1. Co (space group P63/mmc), stretched along [10-11], otherwise unconstrained: DFT (PBEsol) E_strain at tensile strain ε = 8.8% 54.4 meV atom⁻¹, E_strain at tensile strain ε = 10% 50.2 meV atom⁻¹